compound & case & method & remark & stable charge state across the 4H-SiC band gap [e] \\
\hline
C on Si's site near the interface of nitrided SiO2 on the polar faces of 4H-SiC & interface 2: nitrided SiO$_{2}$/4H-SiC(000$\bar{1}$), C face, depth into amorphous SiO$_{2}$: 2.7 Å, site coordination: 4 O & r²SCAN & one site in one model; shallow levels aren't counted & 0.00 \\